Calculated properties

Within HSE06, InBiSb2 (indium bismuth antimonide) (P-4m2, tetragonal) is found to have a calculated energy band gap of 0.00 eV. Within GW (G0W0 from PBE), wurtzite GaN (P63mc) is found to have a calculated energy band gap of 3.12 eV. When it is measured, the band gap is 3.45 eV (hexagonal). ordered W0.75Mo0.25Se1.5Te0.5 (P-6m2, hexagonal) was studied in PBEsol, where its calculated energy band gap equals 0.26 eV. Co2PtPdSi2 (cobalt platinum palladium silicide) (P-4m2, tetragonal) ([001] axis strained uniaxially by +4.5%) was studied in r2SCAN, where its calculated energy band gap equals 0.00 eV. HgSiSb2 (R3m, rhombohedral) (at p = 3 GPa) was studied in PBE, where its calculated energy band gap equals 0.00 eV. CdIn (Pmmn) (-4.5% biaxial strain in the (001) plane) was studied in PBE, where its calculated energy band gap equals 0.00 eV. ordered SnCdS0.5Se1.5 (Pm, monoclinic) (at p = 2 GPa) was studied in SCAN, where its calculated energy band gap equals 0.00 eV. Zr6CN5 (P-3m1, trigonal) was studied in PBE, where its calculated energy band gap equals 0.00 eV. Within HSE06@PBE, a sheet of HfPtSe2Te2 (+1.5% biaxial strain in its plane) is found to have a calculated energy band gap of 0.70 eV. Within r2SCAN+D3(BJ), ordered In0.875Al0.125P0.375Sb0.625 (P3m1, trigonal) (+2.4% biaxial strain in (0001), no Poisson relaxation) is found to have a calculated energy band gap of 0.00 eV. LaCuO3 (lanthanum copper oxide) (Pm-3m, cubic) (starting from the Pm-3m structure) was studied in PBEsol, where its calculated energy band gap equals 0.00 eV. ordered Na0.5Li0.5HgTe (P-3m1, trigonal) was studied in PBE, where its calculated energy band gap equals 0.00 eV.